Calculated properties

[r2SCAN+rVV10] the 180° domain wall on (31-40) in wurtzite CdSe, an IDB* with a kink every 3½ cells, whose step moves those kinks, at +3% biaxial strain across the polar axis (remark: this method missed its lab check): expansion perpendicular to the domain wall = 11 pm
[r2SCAN+rVV10] (101̄0) 180° domain wall in wurtzite AlN, the zigzag inversion boundary IDB*, at +5% biaxial strain across the polar axis (remark: this method missed its lab check): expansion perpendicular to the domain wall = 4 pm
[r2SCAN+rVV10] (314̄0) 180° domain wall in wurtzite LiI, an IDB* with a kink every 3½ cells, whose step moves those kinks, at -3% biaxial strain across the polar axis (remark: this method missed its lab check): expansion perpendicular to the domain wall = 6 pm
[r2SCAN+rVV10] the 180° domain wall on (10-10) in wurtzite BN, the zigzag inversion boundary IDB* (remark: this method missed its lab check): expansion perpendicular to the domain wall = 3 pm
[r2SCAN+rVV10] (314̄0) 180° domain wall in wurtzite CuBr, an IDB* with a kink every 3½ cells, whose step moves those kinks (remark: this method missed its lab check): expansion perpendicular to the domain wall = -13 pm
[r2SCAN+rVV10] the 180° domain wall on (11-20) in wurtzite CuI, the armchair inversion boundary, at +3% biaxial strain across the polar axis (remark: this method missed its lab check): expansion perpendicular to the domain wall = -6 pm
[r2SCAN+rVV10] (101̄0) 180° domain wall in wurtzite GaN, the zigzag inversion boundary IDB*, at +2% biaxial strain across the polar axis (remark: this method missed its lab check): expansion perpendicular to the domain wall = 5 pm
[r2SCAN+rVV10] the 180° domain wall on (31-40) in wurtzite MgSe, an IDB* with a kink every 3½ cells, whose step moves those kinks (remark: this method missed its lab check): expansion perpendicular to the domain wall = 8 pm
[r2SCAN+rVV10] (314̄0) 180° domain wall in wurtzite SiC, an IDB* with a kink every 3½ cells, whose step moves those kinks, at -2% biaxial strain across the polar axis (remark: this method missed its lab check): expansion perpendicular to the domain wall = 3 pm
[r2SCAN+rVV10] (314̄0) 180° domain wall in wurtzite CdS, an IDB* with a kink every 3½ cells, whose step moves those kinks, at -3% biaxial strain across the polar axis (remark: this method missed its lab check): expansion perpendicular to the domain wall = 13 pm
[r2SCAN+rVV10] (112̄0) 180° domain wall in wurtzite MgS, the armchair inversion boundary, at -3% biaxial strain across the polar axis (remark: this method missed its lab check): expansion perpendicular to the domain wall = 9 pm